Computed values

* GdCr3(BO3)4 (space group R32): r2SCAN+U site-resolved magnetic moment (Gd) 6.90 Bohr magnetons, site-resolved magnetic moment (Cr) 2.44 Bohr magnetons
* rhombohedral ytterbium oxychloride (space group R-3m): r2SCAN+rVV10 site-resolved magnetic moment (Yb) 0.92 Bohr magnetons, site-resolved magnetic moment (O) 0.05 Bohr magnetons
* tetragonal U-Co-In compound U2Co2In (space group P4/mbm): r2SCAN site-resolved magnetic moment (U) 1.89 Bohr magnetons, site-resolved magnetic moment (Co) -0.94 Bohr magnetons
* cubic Ta-Nb-Fe compound TaNbFe4 (space group F-43m): r2SCAN site-resolved magnetic moment (Ta) -0.27 Bohr magnetons, site-resolved magnetic moment (Nb) -0.18 Bohr magnetons, site-resolved magnetic moment (Fe) 2.45 Bohr magnetons
* monoclinic Na3CeV2Se6 (sodium cerium vanadium selenide) (space group C2/m): r2SCAN site-resolved magnetic moment (Ce) 0.55 Bohr magnetons, site-resolved magnetic moment (V) 2.11 Bohr magnetons
* monoclinic CuOsO4 (copper osmium oxide) (space group P2/c): r2SCAN site-resolved magnetic moment (Cu) -0.29 Bohr magnetons, site-resolved magnetic moment (Os) 0.55 Bohr magnetons
* rhombohedral Y-Zr-Co compound Y3ZrCo8 (space group R3m): r2SCAN site-resolved magnetic moment (Zr) -0.52 Bohr magnetons
* trigonal LiAgRhF6 (lithium silver rhodium fluoride) (space group P-31c): r2SCAN site-resolved magnetic moment (Ag) 0.28 Bohr magnetons, site-resolved magnetic moment (Rh) 0.35 Bohr magnetons, site-resolved magnetic moment (F) 0.05 Bohr magnetons
* La2MnRh3Sb4 (space group P-4m2): r2SCAN site-resolved magnetic moment (Mn) 3.97 Bohr magnetons
* tetragonal Fe-Rh-Ga compound Fe3Rh12Ga (space group P4/mmm): r2SCAN site-resolved magnetic moment (Ga) -0.03 Bohr magnetons
* cubic Mn-V-Sn compound Mn2VSn (space group Fm-3m): r2SCAN site-resolved magnetic moment (Mn) 3.71 Bohr magnetons, site-resolved magnetic moment (V) -2.18 Bohr magnetons
* FePtCl6·6H2O (space group P-1): r2SCAN+U+rVV10 site-resolved magnetic moment (Fe) 3.51 Bohr magnetons